[r²SCAN] Al2Ru [Fddd, #70], (100) slab, thickness t = 3.5 Å: specific surface energy = 2.36 J/m²
[PET-OMat-S (machine-learned potential)] BaAu2InBi [I-4m2], (100) surface, 7.0 Å film: specific surface energy = 0.50 J/m²
[HSE] AlPtRuTi [P4mm, #99], (110) slab, thickness t = 4.4 Å (remark: doubtful: it includes the strain energy of another functional's geometry): specific surface energy = 1.92 J/m²
[HSE] Ti3Zr3GeSi2 [P-62m, #189], (10-10) slab, thickness t = 6.1 Å (remark: doubtful: it includes the strain energy of another functional's geometry): specific surface energy = 2.59 J/m²
[r2SCAN+D3(BJ)] La2Ag2O5 [C2/m], (100) surface, 6.1 Å film: specific surface energy = 0.87 J/m²
[GGA-PBEsol] AlAgSe2 [P42/m, #84], (101) slab, thickness t = 17.2 Å: specific surface energy = 0.36 J/m²
[HSE] Pd2Y3 [P4/mbm, #127], (100) slab, thickness t = 3.8 Å (remark: doubtful: it includes the strain energy of another functional's geometry): specific surface energy = 1.23 J/m²
[r2SCAN+SOC] Cu3Au-type InPt3, (311) slab, thickness t = 6.0 Å (remark: doubtful: it includes the strain energy of another functional's geometry): specific surface energy = 1.75 J/m²
[r2SCAN+rVV10] CrB-type MnB, (001) slab, thickness t = 13.2 Å: specific surface energy = 3.23 J/m²
[DFT-LDA] Ga6Ir4Y [I-42m, #121], (001) slab, thickness t = 4.6 Å (remark: doubtful: it includes the strain energy of another functional's geometry): specific surface energy = 2.00 J/m²
[PBEsol+D3(BJ)] CaCs2Cl2I2 [I4/mmm, #139], (100) slab, thickness t = 13.5 Å: specific surface energy = 0.39 J/m²
[PET-OMat-S (machine-learned potential)] CaAl2Si2-type BaMg2As2 [P-3m1], (11-20) surface, 13.4 Å film: specific surface energy = 0.62 J/m²
[r2SCAN+SOC] BiPdCa [Pnma, #62], (100) slab, thickness t = 3.7 Å (remark: doubtful: it includes the strain energy of another functional's geometry): specific surface energy = 0.79 J/m²
[HSE] Pt3Cu4 [I4/mmm], (001) surface, 12.1 Å film (remark: doubtful: it includes the strain energy of another functional's geometry): specific surface energy = 1.87 J/m²
[PET-OMat-S (machine-learned potential)] Bi2Fe [I4/mcm, #140], (101) slab, thickness t = 6.5 Å: specific surface energy = 0.39 J/m²
[HSE12s] AlInSrGe2 [P3m1, #156], (11-20) slab, thickness t = 8.7 Å (remark: doubtful: it includes the strain energy of another functional's geometry): specific surface energy = 0.67 J/m²
[SevenNet-l3i5 (machine-learned potential)] RhTeS2 [R-3m, #166], (11-20) slab, thickness t = 3.5 Å: specific surface energy = 0.30 J/m²
[MS0] InMgCsAs2 [C2/m, #12], (010) slab, thickness t = 4.4 Å (remark: doubtful: it includes the strain energy of another functional's geometry): specific surface energy = 0.41 J/m²
[GAM] CaRhSiN [P4/nmm], (100) surface, 7.7 Å film (remark: doubtful: it includes the strain energy of another functional's geometry): specific surface energy = 1.17 J/m²
[r²SCAN] SnRbCl3 [P21/m, #11], (001) slab, thickness t = 7.8 Å: specific surface energy = 0.07 J/m²
[GGA-PBEsol] TlTaSe3 [Pnma], (001) surface, 14.7 Å film: specific surface energy = 0.13 J/m²
[TM] AuPtW [P4/nmm, #129], (100) slab, thickness t = 5.5 Å (remark: doubtful: it includes the strain energy of another functional's geometry): specific surface energy = 2.35 J/m²
[MACE-MPA-0 (machine-learned potential)] SnSr2O4 [Cmce, #64], (110) slab, thickness t = 13.0 Å: specific surface energy = 1.08 J/m²
[HSE12s] ZnSc2N [Cmcm, #63], (001) slab, thickness t = 13.3 Å (remark: doubtful: it includes the strain energy of another functional's geometry): specific surface energy = 1.43 J/m²